DFT results

| Formula | Symmetry | Case | Theory | Remark | log₁₀(N_vac/N_host) for a trapped O fraction of 0.5 at T = 100 °C | log₁₀(N_vac/N_host) for a trapped O fraction of 0.5 at T = 400 °C | log₁₀(N_vac/N_host) for a trapped O fraction of 0.5 at T = 800 °C |
|---|---|---|---|---|---|---|---|
| ZrC | Fm-3m | V_C–O complex | PBEsol on rescaled r2SCAN geometries | not checked against measurements | -59.2 | -32.3 | -19.8 |